{"compound": "sp²-bonded amorphous BN", "system": "reaction B-N + HBr → B-Br + H-N of one molecule with one B-N bond, at one 1.46 Å bond picked as typical, with the attacked B bonded to 3 N, and the leaving N to 3 B at angles of 121° and 129° to the bond, in the product", "method": "r²SCAN+rVV10", "remark": "the glass is a bond-switching model; the molecule splits at another bond first; the attacked bond doesn't fully break", "distance from the attacked B to the leaving N [Å]": 1.67, "distance from the attacked B to the molecule's Br [Å]": 2.02, "distance from the molecule's Br to the transferred H [Å]": 3.68, "distance from the leaving N to the transferred H [Å]": 1.03}